Calculated properties

| formula | space group | theory | result |
|---|---|---|---|
| RbCl3 | R-3m | PBEsol | lowest optical phonon at the zone centre (negative if imaginary) 50.67 cm⁻¹; mean electronic relative permittivity 2.487; long-wavelength refractive index (mean over directions) 1.577; birefringence (extraordinary less ordinary index) 0.534 |
| In2AuAg | Fm-3m | PBEsol | lowest optical phonon at the zone centre (negative if imaginary) 60.28 cm⁻¹ |